Formula & Symmetry & Theory & Result \\
\hline
Ba$_2$ScMoO$_6$ (barium scandium molybdenum oxide) & Fm$\bar{3}$m, no. 225 & DFT-PBE & net magnetization 0.00 Bohr magnetons per atom \\
BaPb(CO$_3$)$_2$ & Pmn2$_1$, no. 31 & DFT (r2SCAN) & average volume per atom 14.4 Å³ per atom \\
SrMgI4 & P2/m & HSE06+D3 & net magnetization 0.00 Bohr magnetons per atom \\
Ba$_2$CrTaO$_6$ (barium chromium tantalum oxide) & P6$_3$/mmc, no. 194 & r2SCAN+U & net magnetization 0.00 Bohr magnetons per atom \\